Computed values

Task: estimate the transition-state theory on HSE06-D3(BJ)//r2SCAN+rVV10 result for the reaction O-[C3H9Si]* + HfCp2Me2 → O-Hf(C5H5)2Me* + [C3H9Si]Me (HfCp2Me2 = bis(cyclopentadienyl)dimethylhafnium) at a full inhibitor layer of (dimethylamino)trimethylsilane (bound by SiMe3(NMe2) + H* → SiC3H9* + C2H7N; 2.8 per nm²) on a-SiO2 with a surface OH coverage of 4.1 per nm² (1.45 nm² cell, gas at 10 Pa) (remark: not checked against measurements; a higher saddle may lie on the way; from a constrained structure, not a true saddle; one patch of a glass that a learned potential made; the slab has a lower form; with estimated vibrations).
Answer: log10 of the surface reaction rate constant relative to the adsorbed state, k in s⁻¹, T = 250 °C -18.0